DFT results

r2SCAN+rVV10 gives Rb4V2O7 (C2/m) a formation energy of -2.50 eV per atom. r²SCAN predicts that AgBr (P63/mmc) has a density of 6.39 g/cm³, an energy above competing phases of -50 meV/atom and a cohesive energy of 2.55 eV/atom. When AgBr (Fm-3m) is measured, the density is 6.47 g/cm³ (single crystal, 293 K) and the cohesive energy is 119 kcal/mol (six-coordinate structure). PBE predicts that Ni2SiSe (P-6m2) has a volume of 14.1 Å³ per atom. r2SCAN+rVV10 predicts that Li2La2Ti3O10 (I4/mmm) has a net magnetic moment of 0.00 μB per atom.